Simulation summary

PBEsol gives BeZnSi2SbP3 in P1 a ΔHf of -0.20 eV/atom.

PBEsol gives Cs2Cd3Zr2S8 in P-1 a ΔHf of -1.08 eV/atom.

PET-OMAD-S (machine-learned potential) gives ordered SnS0.8Se0.2 in R-3m a ΔHf of -0.46 eV/atom.

PET-OMAD-S (machine-learned potential) gives AlTaGe in P4/nmm a ΔHf of -0.24 eV/atom.

PBEsol gives SrMgGa2 in Fm-3m a ΔHf of -0.28 eV/atom.

MACE-MPA-0 (machine-learned potential) predicts that SrPdAuSi2 in I-4m2 has a ΔHf of -0.62 eV/atom.

r2SCAN gives Ru2NiCu in R-3m a ΔHf of 0.24 eV/atom.

r2SCAN gives Ga4N2PSb in Cm a ΔHf of -0.07 eV/atom.

r2SCAN+SOC gives Rb2BaSnI6 in R3 a ΔHf of -1.58 eV/atom.

PBEsol predicts that Zr2Tl in I4/mmm has a ΔHf of -0.14 eV/atom.

MACE-MPA-0+D3(BJ) (machine-learned potential) gives ScAlPAs in R3m a ΔHf of -0.64 eV/atom.

PET-MAD-S 1.6 (machine-learned potential) predicts that Sn4C3Ge in I-42m has a ΔHf of 0.72 eV/atom.